Simulation summary

crystal, symmetry, method, result
Ca4Mn3TiO10, P1, r²SCAN+U, average net Bader charge per Ca atom 1.59 e; average net Bader charge per Mn atom 1.65 e; average net Bader charge per Ti atom 2.23 e; average net Bader charge per O atom -1.35 e
Sr₂MnGaSe₅, No. 36, r²SCAN+rVV10, Sr 4d partial density of states at the Fermi level per eV per Sr atom 0.089; Mn 3d partial density of states at the Fermi level per eV per Mn atom 0.71; Ga 4s partial density of states at the Fermi level per eV per Ga atom 0.013; Ga 4p partial density of states at the Fermi level per eV per Ga atom 0.027; Se 4p partial density of states at the Fermi level per eV per Se atom 0.46
Al2W3O12, Pbcn, r2SCAN meta-GGA, B/G ratio 1.30; longitudinal wave speed cL 4.70 km s⁻¹; transverse sound velocity 2.90 km s⁻¹; mean sound velocity vm 3.20 km s⁻¹; θ_Debye 383 K; amorphous limit of the lattice thermal conductivity 0.94 W/m-K
Rb2UTe3, C2/m, r²SCAN+rVV10, theoretical energy band gap 0.7 eV
BaFeN₃, No. 12, r2SCAN meta-GGA, B/G ratio 3.25; longitudinal wave speed cL 3.97 km s⁻¹; transverse sound velocity 1.85 km s⁻¹; mean sound velocity vm 2.09 km s⁻¹; θ_Debye 234 K; amorphous limit of the lattice thermal conductivity 0.60 W/m-K
ordered CaIn₀.₅Al₀.₅, No. 123, r2SCAN meta-GGA, mean Ca Bader volume 15.3 Å3; mean In Bader volume 39.7 Å3; mean Al Bader volume 37.6 Å3
Zr₂FeIr₂CuAl₂, No. 115, r2SCAN meta-GGA, first-neighbor distance r(Fe–Al) 2.70 angstrom; first-neighbor distance r(Ir–Al) 2.70 angstrom; first-neighbor distance r(Zr–Fe) 2.71 angstrom; first-neighbor distance r(Zr–Ir) 2.71 angstrom; first-neighbor distance r(Zr–Cu) 2.72 angstrom
Na₂Mg₃(SO₄)₃(OH)₂·4H₂O, No. 36, r2SCAN meta-GGA, hull distance 9 meV atom⁻¹; atomisation energy per atom 4.23 eV atom⁻¹; mass density 2.34 g/cc